InGaZnO4 (amorphous, low density, 4.75 g/cm³), O atom (bonded to 4 Zn at 1.88 to 2.06 Å), no defects, quench #1 / LAK on r2SCAN geometries (remark: such values missed their lab check; a learned potential made the glass) / ¹⁷O quadrupole coupling C_Q (eQV_zz/h): -2.05 MHz